DFT results

HfZrO4 (Pc), N on O's site next to Sc on Hf's site, polar orthorhombic phase, Hf and Zr in alternate (001) planes, charge +1, spin 1/2, on the O site with 2 Hf and 1 Zr at a mean 2.11 Å, about C1 symmetry, nucleus: O with 2 Zr at 2.04 to 2.15 Å and 1 Hf at 2.09 Å, 2.58 Å from the atom with the most spin by HSE06 → Np↑ − Np↓ in the atom's PAW sphere 0.024 electrons
α-quartz silica (P3221), gallium dopant on a silicon site complexed with an interstitial copper atom (Ga_Si–Cu_i), charge +1, spin 1/2, about C1 symmetry, nucleus: O with 1 Si at 1.64 Å, 1 Cu at 1.85 Å and 1 Ga at 1.91 Å, 1.85 Å from the atom with the most spin by HSE06 → Np↑ − Np↓ in the atom's PAW sphere 0.060 electrons
rutile GeO2 (P42/mnm), N on O's site next to N on O's site, charge 0, spin 1, about C2h symmetry, nucleus: O with 3 Ge at 1.88 to 1.91 Å, 2.68 Å from the atom with the most spin, mean of 4 alike by HSE06 → Np↑ − Np↓ in the atom's PAW sphere 0.025 electrons
alpha-Al2O3 (R-3c), Rh on Al's site, charge -1, spin 1/2, about C1 symmetry, nucleus: O with 3 Al at 1.81 to 1.94 Å and 1 Rh at 2.03 Å, 2.03 Å from the atom with the most spin, mean of 2 alike by HSE06 → Np↑ − Np↓ in the atom's PAW sphere 0.004 electrons